AgHg$_2$GaTe$_4$ (No. 121), under biaxial strain of +2.4% in the (001) plane / BEEF-vdW (remark: without LO-TO splitting) / highest phonon wavenumber at q = 0 (without LO–TO splitting) 170 cm^-1
ordered GaP$_{0.25}$As$_{0.25}$Sb$_{0.5}$ (No. 160) / SevenNet-l3i5 (machine-learned potential) (remark: without LO-TO splitting) / highest phonon wavenumber at q = 0 (without LO–TO splitting) 323 cm^-1
Ir$_2$CuZn (No. 12) / DFT-HSE06 (remark: without LO-TO splitting) / highest phonon wavenumber at q = 0 (without LO–TO splitting) 251 cm^-1
TiMoNi (Fmmm) / DFT-r2SCAN / formation energy -0.18 eV atom⁻¹
ordered Mg$_{0.25}$Hg$_{0.125}$Zn$_{0.625}$Te (No. 156) / DFT-PBEsol / formation energy -0.45 eV atom⁻¹
NbS$_2$ (No. 160), in the unit cell of NbSe$_2$ / rVV10 / min. optical phonon freq. at Γ (imag. as negative) 173.8 cm^-1
V$_4$GaC$_2$As (No. 187) / PET-OMAD-S (machine-learned potential) / incompressibility 181 GPa
SrAu5 (F-43m) / DFT-PBEsol / incompressibility 115 GPa
SrThI6 (R-3) / DFT-PBEsol / G$_{VRH}$ 5.66 GPa / E$_{VRH}$ 14.55 GPa / elastic tensor component C$_{11}$ 18.15 GPa / elastic tensor component C$_{12}$ 6.84 GPa / elastic tensor component C$_{13}$ 8.42 GPa
Zr$_6$CN$_5$ (No. 123) / DFT-r2SCAN / bulk resistivity at room temperature 17.7 μΩ-cm
MgHfCoGa (No. 216), in the unit cell of MgHfRhGa / DFT-HSE06 / min. optical phonon freq. at Γ (imag. as negative) 150.8 cm^-1
MgIr$_2$Sn$_2$ (No. 164) / r²SCAN+D3(BJ)-ATM / volume 18.6 A^3/atom
Cs2SiS3 (C2/m), -0.75% uniaxial strain along [010] / DFT-r2SCAN / elastic strain energy 0.197 meV per atom / axial stress under uniaxial loading (tensile positive) -0.252 GPa
CdPbSnSe$_3$ (No. 156) / DFT-PBEsol / formation energy -0.48 eV atom⁻¹
VSiW (I4mm) / DFT-HSE06 / volume 13.7 A^3/atom
BSe (No. 186) / rev-vdW-DF2 / volume 14.9 A^3/atom